{"compound": "CuHfGe", "space_group": "Pnma", "system": "(010) surface plane", "method": "learned potential, on a structure that it relaxed and DFT didn't", "ML-potential ΔE_ads(CO) on the ML-relaxed, not DFT-relaxed, structure [eV]": -1.76}
{"compound": "HfZnGe2", "space_group": "P4/nmm", "system": "(001) surface", "method": "learned potential, on a structure that it relaxed and DFT didn't", "ML-potential ΔE_ads(CO) on the ML-relaxed, not DFT-relaxed, structure [eV]": -0.85}
{"compound": "AlZr₂Si", "space_group": "Amm2", "system": "(001) surface plane", "method": "learned potential, on a structure that it relaxed and DFT didn't", "ML-potential ΔE_ads(CO) on the ML-relaxed, not DFT-relaxed, structure [eV]": -1.64}
{"compound": "AlZnAg", "space_group": "P3m1", "system": "(011̄1) surface plane", "method": "learned potential, on a structure that it relaxed and DFT didn't", "ML-potential ΔE_ads(CO) on the ML-relaxed, not DFT-relaxed, structure [eV]": -0.12}
{"compound": "PrRh2Pb", "space_group": "Pmma", "system": "(001) surface", "method": "learned potential, on a structure that it relaxed and DFT didn't", "ML-potential ΔE_ads(CO) on the ML-relaxed, not DFT-relaxed, structure [eV]": -0.32}
{"compound": "Ti2ZnN", "space_group": "Cmcm", "system": "(010) surface", "method": "learned potential, on a structure that it relaxed and DFT didn't", "ML-potential ΔE_ads(CO) on the ML-relaxed, not DFT-relaxed, structure [eV]": -1.10}
{"compound": "Ir₂NdGe₂", "space_group": "P4/nmm", "system": "(112) surface plane", "method": "learned potential, on a structure that it relaxed and DFT didn't", "ML-potential ΔE_ads(CO) on the ML-relaxed, not DFT-relaxed, structure [eV]": -1.79}
{"compound": "Ni₂CaLiGe₂", "space_group": "P3̄m1", "system": "(011̄1) surface plane", "method": "learned potential, on a structure that it relaxed and DFT didn't", "ML-potential ΔE_ads(CO) on the ML-relaxed, not DFT-relaxed, structure [eV]": -1.38}